compound  space group  case  functional  remark  result
beta-B5LaO9  -  -  r²SCAN  -  mean longitudinal optical phonon energy 66 meV
Na(H3PO4)(HSO4)  P21  -  r²SCAN+rVV10 and r²SCAN  signs depend on the cell's orientation  piezoelectric modulus e14 -0.14 C m⁻²; piezoelectric modulus e16 0.30 C m⁻²; piezoelectric modulus e21 0.33 C m⁻²; piezoelectric modulus e22 0.56 C m⁻²; piezoelectric modulus e23 0.03 C m⁻²; piezoelectric modulus e25 -0.17 C m⁻²
ordered Cd0.75Zn0.25Te  I-42m, tetragonal  n-type carriers  r²SCAN with spin–orbit coupling  -  max. power factor/τ (T = 300 K) 1.2 ×10¹⁰ W/(m K² s); max. power factor/τ (T = 600 K) 3.2 ×10¹⁰ W/(m K² s); max. power factor/τ (T = 900 K) 5.9 ×10¹⁰ W/(m K² s)
BiFO4S  C2/m, monoclinic  n-type carriers  r²SCAN with spin–orbit coupling  -  thermoelectric power at 600 K and a carrier density of 1e+18 cm⁻³ -669 uV/K; thermoelectric power at 600 K and a carrier density of 1e+19 cm⁻³ -471 uV/K; thermoelectric power at 600 K and a carrier density of 1e+20 cm⁻³ -277 uV/K; thermoelectric power at 600 K and a carrier density of 1e+21 cm⁻³ -111 uV/K
1T-HfTe2  P-3m1, trigonal  -  r²SCAN+rVV10  -  dω/dP of the highest-frequency phonon 3.6 cm-1/GPa; mode Grüneisen parameter of the highest-frequency phonon 0.49; γ_min for phonon modes with ω ≥ 50 cm-1 0.4; bulk modulus 25 GPa
La2WO6  P212121  -  r²SCAN  -  maximum polar-mode LO frequency ω_LO 819 1/cm
rock-salt ScSb  Fm-3m  -  r²SCAN with spin–orbit coupling  The undoped crystal's own electrons and holes change the coefficient by 10 μV/K or more up to 10²¹ per cm³ at 300 K, up to 10²¹ at 600 K and up to 10²¹ at 900 K, and the second set's often at heavier doping and lower temperature too. Those values, of which some even have their sign reversed, hang on the overlap, and on giving electrons and holes the same relaxation time. r2SCAN can close a real gap. HSE06 gives these bands no gap  300 K intrinsic carrier concentration 7.6e+20 cm⁻³; 600 K intrinsic carrier concentration 7.8e+20 cm⁻³; 900 K intrinsic carrier concentration 8.2e+20 cm⁻³
MoTeSe  R3m  -  r²SCAN+rVV10  -  E_form -0.51 eV per atom